{"compound": "orthorhombic Al6NbTi", "space_group": "No. 65", "system": "-1% [100] uniaxial strain", "method": "DFT (PBEsol)", "volume [Å³/atom]": 15.5}